DFT results

When the ligand transfer F* + Zn(C2H5)2 → C2H5* + ZnF(C2H5), which hands C2H5 to a top Zr atom (originally bonded to 6 F) on β-ZrF4 (-111) surface (1.80 nm² surface cell) is calculated with r2SCAN+rVV10 (remark: the product has a lower form), the bond length of the newly formed C–Zr bond in the product state is 2.22 angstrom.